crystal	space group	functional	remark	net moment [μB/atom]
monoclinic lanthanum stannate	P21/c, no. 14	DFT-r2SCAN	-	0.0
LaB3O6	C2/c	DFT-HSE06	-	0.0
tetragonal K4O5Te	I4, no. 79	DFT-r2SCAN	-	0.0
tetragonal FeGa intermetallic	P4/mmm, no. 123	DFT-r2SCAN	-	0.0
rhombohedral bismuth indium selenide (BiInSe3)	R3m, no. 160	vdW-DF3-opt2	-	0.0
rhombohedral silver bismuth sulphide	R-3m, no. 166	r²SCAN+D4	-	0.0
Zn2InPN4	Pc	DFT-r2SCAN	-	0.0
PrGeBi	Cmcm	r²SCAN+rVV10	4f moments left out	0.0
LaAuBi2	P4/nmm	r²SCAN+rVV10	-	0.0
orthorhombic rubidium copper hafnium sulfide (RbCuHfS3)	Cmcm, no. 63	DFT-r2SCAN	-	0.0
CaLaPd	Cmcm	r²SCAN+rVV10	-	0.0
tetragonal scandium gallium telluride (Sc4GaTe)	P4/nmm, no. 129	r²SCAN+rVV10	the magnetic order is undecided	0.1